gas-phase reaction BBr<sub>2</sub>OH + H<sub>2</sub>O → BBr(OH)<sub>2</sub> + HBr / ωB97X-D3(BJ) / B–Br bond distance (reacting bond, first reactant): 1.92 Å / Mayer bond index for the B-Br bond that reacts in the first reactant: 1.28 / Hirshfeld partial charge on the B atom of the first reactant: 0.18 e / H–O bond length (reacting bond, second reactant): 0.96 Å / H-O Mayer BO (reacting bond, reactant 2): 1.00